First-principles data

compound	functional	energy relative to the starting structure [eV]
Si: silicon with 2 B and 1 Pt added, and 1 Si removed, in charge state −2, structure e9c5d5	PBEsol	0.36